Compound & Symmetry & Theory & 5d-projected electron count per Pt site in the occupied bands & Occupied Pt 5d band center relative to the Fermi level [eV] & 4d-projected electron count per Ag site in the occupied bands & Occupied Ag 4d band center relative to the Fermi level [eV] \\
\hline
Pt7Ag4 & Cm & r²SCAN & 9.0 & -2.91 & 9.8 & -4.36 \\